Al_Hf in HfS2 [No. 227] (in the growth that favours it most) was studied in r2SCAN with HSE06 band edges, where its formation energy with Fermi level in mid gap equals 1.01 eV.